DFT results

| Crystal | Case | Theory | Remark | Result |
|---|---|---|---|---|
| 4H-SiC (P63mc) with Sb on 2.08% of the C sites (1.0×10²¹ cm⁻³) | periodic array of neutral dopants, site beside 4 Si (hexagonal), at the undoped r2SCAN lattice, site symmetry 3m | r2SCAN | not checked against measurements; another form is close in energy, and other methods may prefer it | SOC-induced change in E$_{F}$ − E$_{CBM}$ (undoped host, rigid-band approximation, same electron concentration) 0.000 eV |
| 3C-SiC (F-43m) with Bi on 6.25% of the C sites (3.0×10²¹ cm⁻³) | periodic array of neutral dopants, at the undoped r2SCAN lattice | r2SCAN | not checked against measurements | SOC-induced change in E$_{F}$ − E$_{CBM}$ (undoped host, rigid-band approximation, same electron concentration) 0.000 eV |
| P-doped SiGe (F-43m, 2.2×10²⁰ cm⁻³, 0.926% of Ge sites substituted) | ordered alloy, periodic array of neutral dopants, at the undoped r2SCAN lattice | r2SCAN | not checked against measurements | SOC-induced change in E$_{F}$ − E$_{CBM}$ (undoped host, rigid-band approximation, same electron concentration) 0.001 eV |
| Si3Ge (P-4m2) with B on 4.17% of the Si sites (1.5×10²¹ cm⁻³) | ordered alloy, periodic array of neutral dopants, site beside 4 Si, at the undoped r2SCAN lattice, site symmetry -42m | r2SCAN | not checked against measurements; another form is close in energy, and other methods may prefer it | change in the hole Fermi energy due to spin-orbit coupling (measured down from the valence band edge, rigid-band undoped host, same hole count) 0.037 eV |
| zinc-blende SiC (3C, F-43m) with 6.25% Sb substitution on the C sublattice (3.0×10²¹ dopants/cm³) | periodic array of neutral dopants, at the undoped r2SCAN lattice | r2SCAN | not checked against measurements | SOC-induced change in E$_{F}$ − E$_{CBM}$ (undoped host, rigid-band approximation, same electron concentration) 0.000 eV |
| 4H-SiC (P63mc) with Al on 2.08% of the Si sites (1.0×10²¹ cm⁻³) | periodic array of neutral dopants, site beside 4 C (hexagonal), at the undoped r2SCAN lattice, site symmetry 3m | r2SCAN | not checked against measurements; another form is close in energy, and other methods may prefer it | change in the hole Fermi energy due to spin-orbit coupling (measured down from the valence band edge, rigid-band undoped host, same hole count) 0.004 eV |
| zinc-doped P6₃mc GaN with 1.39% substitution on the gallium sublattice (6.1×10²⁰ dopant atoms/cm³) | periodic array of neutral dopants, at the undoped r2SCAN lattice | r2SCAN | not checked against measurements | change in the hole Fermi energy due to spin-orbit coupling (measured down from the valence band edge, rigid-band undoped host, same hole count) 0.002 eV |
| SnO2 (P42/mnm) with Ta on 3.12% of the Sn sites (8.6×10²⁰ cm⁻³) | periodic array of neutral dopants, at the undoped r2SCAN lattice | r2SCAN | not checked against measurements | SOC-induced change in E$_{F}$ − E$_{CBM}$ (undoped host, rigid-band approximation, same electron concentration) -0.001 eV |
| P-doped 2H-MoSe$_{2}$ (P63/mmc) with 1.56% of Se sites substituted (5.0×10²⁰ cm⁻³) | bulk layered crystal, periodic array of neutral dopants, at the undoped r2SCAN+rVV10 lattice | r²SCAN on r²SCAN+rVV10 geometries | not checked against measurements | change in the hole Fermi energy due to spin-orbit coupling (measured down from the valence band edge, rigid-band undoped host, same hole count) 0.002 eV |
| ZnO:Ti (P63mc, [Ti] = 2.6×10²¹ cm⁻³, 6.25% of Zn sites) | periodic array of neutral dopants, at the undoped r2SCAN lattice | r2SCAN | not checked against measurements | SOC-induced change in E$_{F}$ − E$_{CBM}$ (undoped host, rigid-band approximation, same electron concentration) 0.000 eV |
| As-doped 2H-MoSe$_{2}$ (P63/mmc) with 1% of Se sites substituted (3.2×10²⁰ cm⁻³) | bulk layered crystal, periodic array of neutral dopants, at the undoped r2SCAN+rVV10 lattice | r²SCAN on r²SCAN+rVV10 geometries | not checked against measurements | change in the hole Fermi energy due to spin-orbit coupling (measured down from the valence band edge, rigid-band undoped host, same hole count) 0.001 eV |
| 2H-MoSe2 (P63/mmc) with Ta on 3.12% of the Mo sites (5.0×10²⁰ cm⁻³) | bulk layered crystal, periodic array of neutral dopants, at the undoped r2SCAN+rVV10 lattice | r²SCAN on r²SCAN+rVV10 geometries | not checked against measurements | change in the hole Fermi energy due to spin-orbit coupling (measured down from the valence band edge, rigid-band undoped host, same hole count) 0.002 eV |
| GaN (P63mc) with Te on 2.78% of the N sites (1.2×10²¹ cm⁻³) | periodic array of neutral dopants, at the undoped r2SCAN lattice | r2SCAN | not checked against measurements | SOC-induced change in E$_{F}$ − E$_{CBM}$ (undoped host, rigid-band approximation, same electron concentration) 0.000 eV |
| 2H-MoSe$_{2}$ (space group P63/mmc) doped with 2.0×10²¹ cm⁻³ tantalum occupying 12.5% of the molybdenum sites | bulk layered crystal, periodic array of neutral dopants, at the undoped r2SCAN+rVV10 lattice | r²SCAN on r²SCAN+rVV10 geometries | not checked against measurements | change in the hole Fermi energy due to spin-orbit coupling (measured down from the valence band edge, rigid-band undoped host, same hole count) -0.015 eV |
| ZnO:H (P63mc, [H] = 2.6×10²¹ cm⁻³, 6.25% of O sites) | periodic array of neutral dopants, at the undoped r2SCAN lattice, site symmetry 3m | r2SCAN | not checked against measurements; another form is close in energy, and other methods may prefer it | SOC-induced change in E$_{F}$ − E$_{CBM}$ (undoped host, rigid-band approximation, same electron concentration) 0.000 eV |
| Si-doped GaAs (F-43m, 8.1×10²⁰ cm⁻³, 3.7% of Ga sites substituted) | periodic array of neutral dopants, at the undoped r2SCAN lattice | r2SCAN | not checked against measurements | SOC-induced change in E$_{F}$ − E$_{CBM}$ (undoped host, rigid-band approximation, same electron concentration) -0.001 eV |